DFT results

Ga5InSe6 (Cm, #8), two-dimensional (2D) nanosheet, thickness 1 layer / DFT (LDA) (remark: doubtful: it includes the strain energy of another functional's geometry) / formation enthalpy: -0.5 eV atom⁻¹